monoclinic hafnium oxide, In at the Hf position next to Sc at the Hf position (InHf–ScHf); HSE06 (remark: the host may rearrange around In_Hf–Sc_Hf(+1)); magnetic moment (q = +1): 3 μB
Tl3Cu3Ta2S8 (C2), Ta on Cu's site, site 4c at 0.13 0.25 0.68; r2SCAN+rVV10 with HSE06 band edges; charge-state transition level (3+/2+) referenced to the VBM: 0.01 eV; charge-state transition level (3+/2+) under the CBM: 2.61 eV; charge-state transition level (2+/+) referenced to the VBM: 0.72 eV; charge-state transition level (2+/+) under the CBM: 1.90 eV; charge-state transition level (+/0) referenced to the VBM: 1.44 eV; donor ionization energy (+/0): 1.18 eV
MnCoSi1−xGex (x = 0.25) (#62), random solid solution; r2SCAN; ΔE_f: -0.40 eV per atom
GaBiCa2O6 (#14), O vacancy defect (VO), on the 4e position, fractional coordinates 0.26, 0.7, 0.05; r2SCAN with HSE06 band edges (remark: further charges may be stable); N_unpaired (q = +2): 0.00; N_unpaired (q = +1): 1; N_unpaired (q = 0): 0.00
Ca2BN2H(210) (#62), terminated by N over H, from the bulk band edges; HSE06; valence band maximum below the vacuum level: 5.09 eV
PdNi7Si8 (#2), isolated Fe solute atom; r2SCAN (remark: it replaces Pd; with a chemical potential of -0.99 eV for the replaced atom); solution energy relative to the elemental solute: -0.60 eV
NaLaTiO4 (P4/nmm), (100) surface, ending in NaLaTiO4 over NaLaTiO4, from the bulk band edges; r2SCAN; valence band maximum below the vacuum level: 5.08 eV
PdBaTeO6 (#149), antisite Pd on the Te sublattice (PdTe); r2SCAN with HSE06 band edges; charge-state transition level (−/2−) referenced to the VBM: 2.47 eV; charge-state transition level (−/2−) under the CBM: 0.85 eV
MgAg2In (Fm-3m), In and Mg on each other's sites, charge: 0; r2SCAN; antisite pair formation energy (nearby sites): 0.57 eV
Al2NiTb(100) (#63), terminated by Al2NiTb over Al2NiTb; r2SCAN; work function: 4.17 eV
Y3BiO7 (P-1), Cl on O's site, site 2i at 0.07 0.65 0.62; r2SCAN with HSE06 band edges (remark: further charges may be stable); charge-state transition level (+/−) referenced to the VBM: 1.84 eV; charge-state transition level (+/−) under the CBM: 1.21 eV
iron tetraboride(010) (#58), terminated by a half layer of Fe over B; r2SCAN; work function: 4.71 eV
aluminum nitride, Co hopping between interstitial positions, charge state +1, unpaired electrons: 2; r2SCAN (remark: this method missed its lab check); migration barrier in the (0 0 1) plane: 1.55 eV
Y4Al2O9 (P21/c), (001) surface, ending in half a plane of O over O, Y, Y, O, O, Al, AlO3, Y, Y, O, O, O, O, Y, Y, AlO3, Al, O, O, Y, Y, O and 2 O; r2SCAN; surface energy: 1.61 J m⁻²
AgV3O8 (P21/m), (10-1) surface, ending in half a plane of Ag over O, from the bulk band edges; r2SCAN; EA: 5.08 eV
AgK2Sb3O9 (#201), Si at the Sb position (SiSb); HSE06 (remark: further charges may be stable); acceptor ionization energy (0/−): 1.03 eV; charge-state transition level (0/−) under the CBM: 1.88 eV